DFT results

According to PET-OMAD-S (machine-learned potential), CaMgAuIn (C2/m) has a volume of 23 Å³ per atom. At the HISS level, K₆H₄ClF (C2/m) shows a bulk modulus of 17 GPa.